Pd2NiSn [P4/mmm]
functional: BLYP
density of states within about 0.2 eV of the Fermi level: 0.511 states/eV per atom
mean Fermi velocity: 1.571 10⁵ m/s

VP2 [C2/m], +1.6% uniaxial strain along [001]
functional: PET-MAD-S 1.6 (machine-learned potential)
volume: 13.7 Å³ per atom

Ca4NSbTe [Cmcm]
functional: DFT (PBEsol)
hole mass (harmonic mean over directions): 0.251 m_e
shear modulus (Hill average): 32.25 GPa
Young's modulus (Hill average): 79.70 GPa
Poisson's ratio (Hill average): 0.236
longitudinal speed of sound in a polycrystal: 4.843 km/s

In2Al2P3As [P-4m2]
functional: SevenNet-l3i5 (machine-learned potential)
formation energy: -0.41 eV per atom

NbPt2 [Fd-3m], at the lattice parameters of NbCo2
functional: SG4
lowest optical phonon at the zone centre (negative if imaginary): -98.85 cm⁻¹

InAl2PAs2 [Imm2], at p = 1 GPa
functional: DFT (r2SCAN)
lowest optical phonon at the zone centre (negative if imaginary): 79.88 cm⁻¹
mean lattice thermal conductivity at 300 K: 28.33 W/(m K)
mean lattice thermal conductivity at 300 K with a single isotope of each element: 28.38 W/(m K)

Ta3ZrW2 [P4/mmm], under uniaxial strain of +3% in the [001] direction
functional: DFT-LDA
computed band gap: 0.00 eV

HfNi5 [Cmmm], +3% isotropic strain within the (100) plane
functional: DFT (r2SCAN)
longest distance from Hf to its first shell of neighbours: 2.687 Å
strain normal to the (100) plane: -3.658 %